DFT results

r2SCAN predicts that the monoclinic Ba$_{3}$BiRuIrO$_{9}$ (110) surface (No. 9) (terminated by BaBi$_{1.5}$ (out of Ba$_{2}$Bi$_{2}$) over O, 2 O and 2 O and, on the other side, terminated by BaBi$_{0.5}$ (out of Ba$_{2}$Bi$_{2}$) over O and 2 O) has a mean specific surface energy of 0.70 J m⁻² and a half the trace of the mean surface stress tensor (tensile positive) of 1.0 N/m.

HSE06 predicts that Cl on O's site in Sr2Bi2O5 (P21/m) (site 4f at 0.19 0.51 0.93) has a donor level (+1/0) above E$_{v}$ of 2.72 eV, a donor level (+1/0) below E$_{c}$ of 0.49 eV, an acceptor level (0/−1) above E$_{v}$ of 2.94 eV and an acceptor level (0/−1) below E$_{c}$ of 0.27 eV.

r2SCAN gives Ru migration by the interstitial mechanism in SiC (4H, charge 0) (remark: this method missed its lab check) a diffusion barrier in the (0 0 1) plane of 1.57 eV.

HSE06 gives a Zr substitutional on La in orthorhombic La$_{2}$MgZnTe$_{5}$ (No. 36) (at (0, 0.13, 0.38), Wyckoff 4a) a donor level (+1/0) above E$_{v}$ of 0.94 eV and a donor level (+1/0) below E$_{c}$ of 0.43 eV.

HSE06 predicts that the chalcopyrite CuBS$_{2}$ (103) surface (terminated by half a plane of S over Cu, from the bulk band edges) has an ionization energy of 6.5 eV.

r²SCAN+rVV10 gives a neutral In monovacancy in trigonal InSiTe$_{3}$ (No. 162) (In-rich) an energy of formation of 3.1 eV.

r²SCAN+rVV10 gives monoclinic Sr$_{6}$RhN (No. 12) a layer thickness d (between outermost atomic centres) of 3.64 angstrom, an interlayer spacing in the crystal of 6.31 angstrom and a nearest atom-pair distance across the interlayer gap of 4.40 angstrom.

r²SCAN+rVV10 with HSE06 band edges predicts that a Mg substitutional on In in tetragonal In$_{2}$Se$_{2}$S (No. 109) (remark: further charges may be stable) has an E$_{ZPL}$ (electron capture, initial charge 0) of 1.61 eV, a relaxation energy E$_{rel}$ (electron capture, initial charge 0) of 0.84 eV, an average phonon energy ⟨ħω⟩ for electron trapping at a defect of charge 0 of 19 meV, a lower limit of the Huang-Rhys parameter for electron capture at q = 0 of 42.9, a classical barrier for nonradiative electron capture in the 0 charge state of 0.18 eV and an E$_{em}$ (radiative e⁻ capture, initial charge 0) of 0.78 eV.